First-principles data

r²SCAN (VASP) predicts that Ga_Al at the (111) intrinsic stacking fault in AlP (aluminum phosphide) (space group F4̄3m) (charge 0) (remark: not checked against measurements; no larger than its uncertainty) has a change in the fault energy per 1% of sites (of the Al sites, estimated for a dilute random solution) of 0.2 mJ/m².
r2SCAN predicts that Li on Pt's site at the intrinsic stacking fault on (111) in Pt (space group Fm-3m) (remark: this method missed its lab check) has a change in fault energy per 1% of sites, estimated for a dilute random solid solution of -4.8 mJ/m².